{"formula": "hexagonal ZrB2", "sg": "P6/mmm", "case": "Os replacing Zr", "xc": "PBEsol on r2SCAN geometries", "remark": "not checked against measurements; may not be converged with the cell's size", "solution energy (against bulk Os and bulk Zr) [eV]": 5.16}
{"formula": "hexagonal WC", "sg": "P-6m2", "case": "Re replacing W, rich limits set by the pure elements or spontaneous vacancies, ignoring other compounds", "xc": "PBEsol on r2SCAN geometries", "remark": "not checked against measurements", "solution energy (W-rich, Re from bulk Re) [eV]": 0.14, "solution energy (C-rich, Re from bulk Re) [eV]": -0.36}